Calculated properties

Calculations on Sc3Al2As3Se3 (Pmm2, orthorhombic) with r2SCAN meta-GGA yield a Sc–neighbour distance averaged over the 4 closest atoms of 2.604 Å.

Calculations on ScGa3Al2P6 (C222) with HSE06 hybrid DFT yield a Sc–neighbour distance averaged over the 4 closest atoms of 2.531 Å.